RPA@r2SCAN predicts that Ni1 Pt1 S2 (space group #98) has a mixing energy relative to PtS and NiS in the P42/mmc structure of 3.677 meV per atom.